According to DFT (r2SCAN), YCuHfS₄ [Imma] has an Y 4d orbital occupancy per atom of 1.8, a Cu 3d orbital occupancy per atom of 9.7, an occupied Cu 3d band center relative to the valence band maximum of -1.40 eV, a Hf 5d orbital occupancy per atom of 2.6, a S 3p orbital occupancy per atom of 4.7 and an occupied S 3p band center relative to the valence band maximum of -3.25 eV. According to DFT (r2SCAN), Au₄In₃Sb [Pmm2] has an Au 5d orbital occupancy per atom of 9.6, an occupied Au 5d band center relative to the Fermi level of -4.99 eV, an In 5s orbital occupancy per atom of 1.4, an occupied In 5s band center relative to the Fermi level of -5.20 eV, an In 5p orbital occupancy per atom of 2.0 and an occupied In 5p band center relative to the Fermi level of -3.93 eV. According to DFT (r2SCAN), Ba4PdO6 [R-3c] has a Ba 5p orbital occupancy per atom of 5.8, an occupied Ba 5p band center relative to the valence band maximum of -11.29 eV, a Pd 4d orbital occupancy per atom of 8.0, an occupied Pd 4d band center relative to the valence band maximum of -3.71 eV, an O 2p orbital occupancy per atom of 5.2 and an occupied O 2p band center relative to the valence band maximum of -1.92 eV. According to r2SCAN+rVV10, C16H22N2O5 [P1] has a C 2p orbital occupancy per atom of 2.7, an occupied C 2p band center relative to the valence band maximum of -4.80 eV, a H 1s orbital occupancy per atom of 0.7, an occupied H 1s band center relative to the valence band maximum of -5.12 eV, an O 2p orbital occupancy per atom of 4.5 and an occupied O 2p band center relative to the valence band maximum of -3.48 eV. At the r2SCAN+rVV10 level, C₁₆H₁₅N₃O [P1̄] shows a C 2p orbital occupancy per atom of 2.8, an occupied C 2p band center relative to the valence band maximum of -5.02 eV, a H 1s orbital occupancy per atom of 0.6, an occupied H 1s band center relative to the valence band maximum of -6.83 eV, an O 2p orbital occupancy per atom of 4.7 and an occupied O 2p band center relative to the valence band maximum of -3.80 eV. At the DFT (r2SCAN) level, Ba₅Au₂In [I4/mcm] shows an In 5p orbital occupancy per atom of 3.4 and an occupied In 5p band center relative to the Fermi level of -0.82 eV. At the DFT (r2SCAN) level, post-aragonite SrCO3 [Pmmn] shows a C 2p orbital occupancy per atom of 1.4, an occupied C 2p band center relative to the valence band maximum of -6.16 eV, an O 2p orbital occupancy per atom of 4.9 and an occupied O 2p band center relative to the valence band maximum of -3.22 eV. At the DFT (r2SCAN) level, Cr₂Pd₉Cu [P4/mmm] shows a Cr 3d orbital occupancy per atom of 4.8, an occupied Cr 3d band center relative to the Fermi level of -1.82 eV, a Pd 4d orbital occupancy per atom of 9.3, an occupied Pd 4d band center relative to the Fermi level of -2.76 eV, a Cu 3d orbital occupancy per atom of 9.8 and an occupied Cu 3d band center relative to the Fermi level of -2.00 eV. According to r2SCAN+U, Rb₂Ni(SO₄)₂·6H₂O Tutton salt has a Rb 4p orbital occupancy per atom of 6.0, an occupied Rb 4p band center relative to the valence band maximum of -8.43 eV, a Ni 3d orbital occupancy per atom of 8.2, an occupied Ni 3d band center relative to the valence band maximum of -1.80 eV, a H 1s orbital occupancy per atom of 0.4 and an occupied H 1s band center relative to the valence band maximum of -7.11 eV. According to DFT (r2SCAN), PdAu₃In₃Sn₃ [P3m1] has a Pd 4d orbital occupancy per atom of 9.3, an occupied Pd 4d band center relative to the Fermi level of -3.52 eV, an Au 5d orbital occupancy per atom of 9.6, an occupied Au 5d band center relative to the Fermi level of -5.27 eV, an In 5s orbital occupancy per atom of 1.2 and an occupied In 5s band center relative to the Fermi level of -5.59 eV. According to r2SCAN+rVV10, C12H12Cl3NO2 [P-1] has a N 2p orbital occupancy per atom of 3.3, an occupied N 2p band center relative to the valence band maximum of -5.29 eV, a Cl 3p orbital occupancy per atom of 5.0 and an occupied Cl 3p band center relative to the valence band maximum of -3.78 eV. According to r2SCAN+rVV10, C₂₀H₂₄N₆NiO₄ [P1̄] has a N 2p orbital occupancy per atom of 3.3, an occupied N 2p band center relative to the valence band maximum of -6.28 eV, a H 1s orbital occupancy per atom of 0.6, an occupied H 1s band center relative to the valence band maximum of -6.11 eV, a Ni 3d orbital occupancy per atom of 8.6 and an occupied Ni 3d band center relative to the valence band maximum of -1.58 eV. According to DFT (r2SCAN), Ca₂Pd₃CuGe₄ [P4̄m2] has a Pd 4d orbital occupancy per atom of 9.3, an occupied Pd 4d band center relative to the Fermi level of -3.75 eV, a Cu 3d orbital occupancy per atom of 9.7, an occupied Cu 3d band center relative to the Fermi level of -3.28 eV, a Ge 4s orbital occupancy per atom of 1.5 and an occupied Ge 4s band center relative to the Fermi level of -8.76 eV. According to DFT (r2SCAN), Ca₂AgAu₃Al₄ [P4̄m2] has an Ag 4d orbital occupancy per atom of 9.8, an occupied Ag 4d band center relative to the Fermi level of -5.60 eV, an Au 5d orbital occupancy per atom of 9.6, an occupied Au 5d band center relative to the Fermi level of -5.52 eV, an Al 3p orbital occupancy per atom of 2.6 and an occupied Al 3p band center relative to the Fermi level of -3.04 eV. At the DFT (r2SCAN) level, LiHfCoSn [F-43m] shows a Sn 5p orbital occupancy per atom of 3.3 and an occupied Sn 5p band center relative to the valence band maximum of -3.00 eV. According to r2SCAN+rVV10, ZrCl4 [P2/c] has a Zr 4d orbital occupancy per atom of 2.4, a Cl 3p orbital occupancy per atom of 5.3 and an occupied Cl 3p band center relative to the valence band maximum of -1.48 eV.